DFT results

At the PET-MAD-S 1.6 (machine-learned potential) level, the point defect Ge_As (site 4 of 5) in monoclinic In6As5Sb [Pm] (1 out of 10) shows a substitution energy E_sub of 1.3 eV.
At the PBEsol level, monoclinic Mg8ZnCdO10 [C2/m] shows a crystallographic density Dx of 4.508 g/cm3, an average nearest-neighbor distance ⟨dNN⟩ of 2.085 Å, an a-axis length of 5.231 Å, a b of 15.19 Å, a unit-cell parameter c of 5.231 Å and a β (conventional cell) of 109.4 °.
At the PW91 level, monoclinic Ni2Cu3Al5 [Cm] shows a theoretical energy band gap of 0.0 eV.
According to r2SCAN, orthorhombic ZrTi2N3 [Immm] has a D(EF) of 0.413 states/eV per atom.